| compound | symmetry | theory | bare conduction-electron plasma energy E<sub>p</sub> [eV] | smallest eigenvalue of the unscreened plasma frequency tensor [eV] | energy of the lowest plasmon mode [eV] | localized surface plasmon resonance quality factor −ε<sub>1</sub>/ε<sub>2</sub> at 633 nm | absorptance averaged over the solar spectrum in the opaque limit [%] | T<sub>lum</sub> (film thickness 10 nm) [%] |
|---|---|---|---|---|---|---|---|---|
| Ba<sub>2</sub>AuGa | P2<sub>1</sub>/m | r²SCAN | 1.86 | 1.15 | 8.27 | 0.15 | 48 | 38 |
| Ti<sub>2</sub>NbMo<sub>2</sub> | R-3m | r²SCAN | 4.08 | 3.97 | 10.59 | 0.05 | 36 | 18 |